According to r2SCAN+U, V3SrO7 in Pmmn, #59 has an a-axis hole mass m_h,a of 3.6 m_0 and a hole effective mass along the b axis of 34 m_0.
At the r2SCAN+rVV10 level, In2TlNaBr4 in P2/m, #10 shows a hole effective mass at 14° from the normal to the bc plane of 0.30 m_0, a hole effective mass along the b axis of 0.35 m_0 and a hole effective mass at 14° from the c axis of 0.36 m_0.
According to r2SCAN+rVV10, HgAgNaBr4 in Imma, #74 has a hole effective mass along the c axis of 1.8 m_0, an a-axis hole mass m_h,a of 1.8 m_0 and a hole effective mass along the b axis of 4.7 m_0.
At the DFT (r2SCAN) level, CaSc2PaS6 in R3 shows a hole effective mass along the c axis of 47 m_0.
According to DFT (r2SCAN), Hg2BaF8 in I422, #97 has an effective hole mass parallel to the ab plane of 46 m_0.
At the r2SCAN+U+rVV10 level, N2H8TiF5 in Pnma, #62 shows a hole effective mass along the b axis of 4.5 m_0.
At the DFT (r2SCAN) level, AgY3Ca3S8 in R-3m, #166 shows an effective hole mass parallel to the ab plane of 0.93 m_0 and a hole effective mass along the c axis of 1.4 m_0.
At the r2SCAN+rVV10 level, C12H12BiCl3N2 in P-1, #2 shows an effective hole mass along a direction 15 degrees from the crystallographic b axis of 2.7 m_0, a hole mass along an axis tilted 18° from [101] of 5.5 m_0 and a hole mass along an axis tilted 5° from [10−1] of 20 m_0.
According to DFT (r2SCAN), TaTl2RbF8 in P2/m, #10 has a hole effective mass along the b axis of 1.1 m_0, a hole effective mass at 4° from the normal to the bc plane of 5.6 m_0 and a hole effective mass at 4° from the c axis of 23 m_0.
At the r2SCAN+rVV10 level, Tl2TiI2Cl4 in I4/mmm shows an effective hole mass parallel to the ab plane of 0.50 m_0 and a hole effective mass along the c axis of 1.5 m_0.
At the r2SCAN+rVV10 level, HgRb2Cl2F2 in I4/mmm, #139 shows an effective hole mass parallel to the ab plane of 1.9 m_0.
At the r2SCAN+rVV10 level, UAc2Na3Se6 in C2/m, #12 shows a hole effective mass along the b axis of 0.34 m_0 and a hole eff. mass (20° from ab-plane normal) of 42 m_0.
At the r2SCAN+rVV10 level, C12H12CoN4O4 in C2/c, #15 shows a hole effective mass along the b axis of 44 m_0 and a hole effective mass at 4° from the normal to the bc plane of 48 m_0.
According to r2SCAN+rVV10, SnPb4PoS4 in R3m, #160 has an effective hole mass parallel to the ab plane of 0.16 m_0 and a hole effective mass along the c axis of 0.14 m_0.
According to r2SCAN+rVV10, Ba6Te2Se3S in C2/m has a hole effective mass along the b axis of 0.42 m_0, a hole effective mass along the c axis of 0.74 m_0 and a hole effective mass perpendicular to the bc plane of 2.8 m_0.
According to DFT (r2SCAN), Rh5Ba6O15 in R32, #155 has an effective hole mass parallel to the ab plane of 15 m_0 and a hole effective mass along the c axis of 5.0 m_0.
According to r2SCAN+U, orthorhombic dysprosium manganite has a hole effective mass along the b axis of 1.9 m_0, an a-axis hole mass m_h,a of 2.6 m_0 and a hole effective mass along the c axis of 4.5 m_0.
At the DFT (r2SCAN) level, Ti2Cu2Tb2Ba2O11 in P4/mmm, #123 shows an effective hole mass parallel to the ab plane of 0.39 m_0.
According to r2SCAN+rVV10, TlCs5Cl6 in C2/m, #12 has a m_h* along [10−1] of 3.1 m_0 and a m_h* along [101] of 22 m_0.
According to DFT (r2SCAN), Bi2RhCoTi2 in Pm, #6 has a hole effective mass along the b axis of 0.74 m_0, a m_h at 4° to [100] of 0.99 m_0 and a hole eff. mass (4° from ab-plane normal) of 4.3 m_0.
At the r2SCAN+rVV10 level, Ag2KAsCl6 in R3, #146 shows an effective hole mass parallel to the ab plane of 3.1 m_0 and a hole effective mass along the c axis of 2.4 m_0.
At the DFT (r2SCAN) level, lithium thioantimonate in Pmn2_1, #31 shows a hole effective mass along the c axis of 2.0 m_0, an a-axis hole mass m_h,a of 2.0 m_0 and a hole effective mass along the b axis of 4.4 m_0.
According to DFT (r2SCAN), AgYSeS in R-3m, #166 has an effective hole mass parallel to the ab plane of 1.1 m_0 and a hole effective mass along the c axis of 2.0 m_0.
At the DFT (r2SCAN) level, NpScMg2N4 in P2/m, #10 shows a hole effective mass along the b axis of 3.8 m_0 and a hole effective mass at 2° from the c axis of 4.8 m_0.
At the DFT (r2SCAN) level, sarrabusite (Pb5CuSe4O12Cl4) shows a m_h at 4° to [100] of 6.2 m_0.
According to r2SCAN+rVV10, Cs3RbK4Cl8 in R-3m has an effective hole mass parallel to the ab plane of 6.9 m_0 and a hole effective mass along the c axis of 5.9 m_0.
According to r2SCAN+rVV10, ordered K1.5Li0.5CeS3 in C2/m, #12 has a m_h at 2° to [100] of 2.5 m_0, a hole effective mass along the b axis of 2.7 m_0 and a hole eff. mass (2° from ab-plane normal) of 24 m_0.
According to r2SCAN+rVV10, C14H40N6O16 in P-1, #2 has a hole mass along an axis tilted 14° from [110] of 14 m_0.
According to r2SCAN+rVV10, BiSr4NTe in I4mm, #107 has an effective hole mass parallel to the ab plane of 0.65 m_0 and a hole effective mass along the c axis of 2.0 m_0.
According to DFT (r2SCAN), Ra(OH)2·H2O in P2_1/m, #11 has a hole effective mass along the b axis of 6.7 m_0, a m_h at 19° to [100] of 15 m_0 and a hole eff. mass (19° from ab-plane normal) of 34 m_0.
According to r2SCAN+U+rVV10, MoBr2Cl2 in C2/m, #12 has a hole eff. mass (8° from ab-plane normal) of 3.2 m_0 and a hole effective mass along the b axis of 6.1 m_0.
At the r2SCAN+rVV10 level, Tl3Na2KCl6 in C2/m, #12 shows a hole mass along an axis tilted 16° from [10−1] of 0.71 m_0, a hole effective mass along the b axis of 2.5 m_0 and a hole mass along an axis tilted 25° from [101] of 3.0 m_0.